First-principles data

With DFT-r2SCAN, we obtain for BaTi4(PO4)6 (space group R-3) an electrons per atom (filled shells, Ba 5p) of 5.9, a band centre from the valence band top (filled shells, Ba 5p) of -10.15 eV, an electrons per atom (filled shells, Ti 3d) of 1.9, a band centre from the valence band top (filled shells, Ti 3d) of -3.75 eV, an electrons per atom (filled shells, P 3p) of 1.0 and a band centre from the valence band top (filled shells, P 3p) of -5.02 eV.
Calculations on FrMn2P6O18 (space group C2/m) with r²SCAN+U yield a sizes of spin moments (with spin-orbit coupling, Mn) of 3.85 μB.
With r²SCAN+rVV10, we obtain for tetragonal F2InTl (space group P4mm) a nearest neighbours (In–F) of 2.31 Å and a nearest neighbours (Tl–F) of 2.64 Å.
With DFT-r2SCAN, we obtain for monoclinic GaPt2Si (space group P21/m) a states at Fermi level with spin-orbit coupling of 0.23 per eV per atom.
Calculations on tetragonal AlMn5Ta4 (space group P4/mmm) with DFT-r2SCAN yield a bulk modulus of 189 GPa.
Calculations on orthorhombic AcFe2O8Sr3 (space group Amm2) with r²SCAN+U yield a nearest neighbours (Fe–O) of 1.92 Å, a nearest neighbours (Ac–O) of 2.47 Å and a nearest neighbours (Sr–O) of 2.49 Å.
Calculations on Ba2NiPtO6 (space group P-3m1) with r²SCAN+U yield a mean Bader charge (Ba) of 1.65 e, a mean Bader charge (Ni) of 1.46 e, a mean Bader charge (Pt) of 1.48 e and a mean Bader charge (O) of -1.04 e.
Calculations on monoclinic Al4Cu2Zr3 (space group C2/m) with DFT-r2SCAN yield a mean Bader basin volume (Zr) of 15.8 Å³, a mean Bader basin volume (Cu) of 21.1 Å³ and a mean Bader basin volume (Al) of 16.2 Å³.
With DFT-r2SCAN, we obtain for ZnNiOS (space group P63mc) an electrons per atom (filled shells, Zn 3d) of 9.9, a band centre from the valence band top (filled shells, Zn 3d) of -6.49 eV, an electrons per atom (filled shells, Ni 3d) of 8.3, a band centre from the valence band top (filled shells, Ni 3d) of -2.13 eV, an electrons per atom (filled shells, O 2p) of 5.2 and a band centre from the valence band top (filled shells, O 2p) of -3.29 eV.
With DFT-r2SCAN, we obtain for Hf4Co7Ge6 (space group Im-3m) a calculated band gap with spin-orbit coupling of 0.00 eV.
Calculations on triclinic C18H14FN3O2S2 (space group P-1) with r²SCAN+rVV10 yield a volume of 10.1 Å³ per atom.
Calculations on Nb2PtSe4S2 (space group C2/m) with DFT-HSE06 yield a calculated band gap with spin-orbit coupling of 0.00 eV.
Calculations on tetragonal Ge2IrNiY (space group P4/nmm) with DFT-r2SCAN yield a mean Bader charge (Y) of 1.78 e, a mean Bader charge (Ni) of -0.63 e, a mean Bader charge (Ir) of -0.94 e and a mean Bader charge (Ge) of -0.10 e.
With DFT-r2SCAN, we obtain for orthorhombic BCu2LaRh2 (space group Cmm2) a nearest neighbours (Rh–B) of 2.11 Å, a nearest neighbours (Cu–B) of 2.19 Å, a nearest neighbours (Cu–Cu) of 2.52 Å, a nearest neighbours (La–Rh) of 3.05 Å and a nearest neighbours (La–Cu) of 3.09 Å.
Calculations on Pt2Au3Zn4 (space group C2/m) with DFT-r2SCAN yield a reflectance (450 nm) of 46 %, a reflectance (550 nm) of 65 %, a reflectance (633 nm) of 70 % and a reflectance (650 nm) of 71 %.
With DFT-r2SCAN, we obtain for orthorhombic In2Pd2Y3 (space group Cmmm) a nearest neighbours (Pd–Pd) of 2.71 Å, a nearest neighbours (Pd–In) of 2.85 Å, a nearest neighbours (Y–Pd) of 2.86 Å and a nearest neighbours (Y–In) of 3.31 Å.
Calculations on tetragonal AuLaNiSn2 (space group P4/nmm) with DFT-r2SCAN yield a plasma frequency of 4.67 eV, a rms Fermi velocity of 7.05 ×10⁵ m/s, a resistivity times mean free path of 16.6 ×10⁻¹⁶ Ω m², a lowest plasma frequency of 3.85 eV, a highest plasma frequency of 5.03 eV and a resistivity times mean free path along best axis of 14.1 ×10⁻¹⁶ Ω m².
With r²SCAN+rVV10, we obtain for tetragonal In5NaSe8 (space group P-42m) a nearest neighbours (In–Se) of 2.55 Å and a nearest neighbours (Na–Se) of 2.82 Å.
With r²SCAN+rVV10, we obtain for hexagonal FGT (Fe3GeTe2) (space group P63/mmc) an absorption of a small sphere in water (400 to 700 nm) of 18 μm²/μm³ and an absorption of a small sphere in water (700 to 1350 nm) of 5.3 μm²/μm³.
Calculations on monoclinic IrPt5Zn6 (space group P2/m) with DFT-r2SCAN yield a states at the Fermi level per eV per atom of its element (Ir 5d) of 0.50, a states at the Fermi level per eV per atom of its element (Pt 5d) of 0.20 and a states at the Fermi level per eV per atom of its element (Zn 3d) of 0.011.
Calculations on tetragonal Ge4La2Pt3Zr (space group P-4m2) with DFT-r2SCAN yield a mean interband ε2 from 800 to 2500 nm of 25.
Calculations on tetragonal Ag3La2Sc (space group P4/mmm) with DFT-r2SCAN yield a quadrupole coupling size (Sc) of 9.34 MHz and a highest NQR line (Sc) of 2.00 MHz.
Calculations on orthorhombic Co6Ge6Y (space group Immm) with DFT-r2SCAN yield a nearest neighbours (Co–Ge) of 2.40 Å, a nearest neighbours (Ge–Ge) of 2.41 Å and a nearest neighbours (Y–Ge) of 2.70 Å.
Calculations on orthorhombic CH5N3 (space group P212121) with r²SCAN+rVV10 shifted to the HSE06 gap yield a refractive index at long wavelengths of 1.67, an electronic permittivity of 2.78, a refractive index at 589 nm of 1.69, a birefringence at long wavelengths of 0.178, a birefringence at 589 nm of 0.192 and a Abbe number of 45.